First-principles data

Ba2Hg2InSn (space group P-6m2) | PBEsol | V/N 31.8 Å³/atom